crystal, symmetry, system, functional, calculated band-gap energy [eV], measured
In₅As₂Sb₃ (010), Cm, d_slab = 4.5 Å, HSE06, 1.79, "bulk InAs0.4Sb0.6 (alloy, F-43m): optical gap = 0.1 eV (298 K, approximate composition of gap minimum; may be raised by Moss-Burstein shift, optical absorption)"